Ca₈Zn₂In intermetallic in Imm2 was studied in r2SCAN meta-GGA, where its ΔE_f equals -0.20 eV atom⁻¹.
LaTi₂Zn₉ intermetallic in R3̄m was studied in r2SCAN meta-GGA, where its electric field gradient (EFG) V_zz at lanthanum nuclei equals -1.52 ×10²¹ V/m², its EFG asymmetry (La) equals 0.00, its abs(C_Q) for La equals 7.59 MHz, its max. NQR freq. (La) equals 1.63 MHz, its electric field gradient (EFG) V_zz at titanium nuclei equals -0.17 ×10²¹ V/m² and its EFG asymmetry (Ti) equals 0.00.
Pd₄CuAu₄ intermetallic in I4/mmm was studied in r2SCAN meta-GGA, where its abs(C_Q) for Cu equals 4.19 MHz and its max. NQR freq. (Cu) equals 2.10 MHz.
Within r2SCAN+rVV10, La₂SeS₂ in Immm is found to have a shear modulus μ of 15.5 GPa, a Young's modulus of 42.3 GPa, a Poisson's ratio ν of 0.36, a ρ of 4.24 g/cm³, an incompressibility K of 50.3 GPa and a Ranganathan–Ostoja-Starzewski anisotropy index of 5.9.
Within r2SCAN+rVV10, the sodium thallium ruthenium chloride Na₂TlRuCl₈ in P2/m is found to have a hole mass 4° off [101] of 6.8 m0 and a hole mass 7° off [101̄] of 21 m0.
Within r2SCAN meta-GGA, RhPt intermetallic in C2/m is found to have an intraband plasma frequency of 7.59 eV, a root-mean-square Fermi velocity of 4.39 ×10⁵ m/s, an electrical resistivity times electron MFP of 4.10 ×10⁻¹⁶ Ω m², a minimum plasma energy ħω_p of 6.69 eV, an ω_p,max of 8.08 eV and a best-axis ρλ of 3.74 ×10⁻¹⁶ Ω m².
IrPTe in P2₁/c was studied in r2SCAN meta-GGA, where its elastic constant C44 equals 90.6 GPa, its elastic constant C55 equals 72.1 GPa, its elastic constant C66 equals 103 GPa, its elastic constant C15 equals 19.0 GPa, its elastic constant C25 equals -5.5 GPa and its elastic constant C35 equals -6.0 GPa.
the strontium lead platinum oxide SrPb₂PtO₆ in P2₁/c was studied in r2SCAN meta-GGA, where its O 2p orbital occupancy per atom equals 4.9 and its centre of gravity of the occupied O 2p states with respect to the Fermi energy equals -3.55 eV.
Within r2SCAN meta-GGA, V4WRh5 in Pmmm is found to have a bulk modulus K of 243 GPa.
the cesium scandium zirconium telluride Cs₃Sc₂ZrTe₆ in C2/m was studied in r2SCAN meta-GGA, where its mean atomic spin moment of zirconium including its induced spin density equals 0.49 Bohr magnetons.
the calcium tin sulfide CaSnS₂ in Pmn2₁ was studied in r2SCAN shifted to the HSE06 gap, where its RI at 589 nm (along a) equals 4.23, its b-axis refractive index at 589 nm equals 3.03 and its refractive index along the c axis at 589 nm equals 4.07.
Within r2SCAN meta-GGA, Nb12RhAu3 in Pmmm is found to have a ρ of 10.7 g/cm³.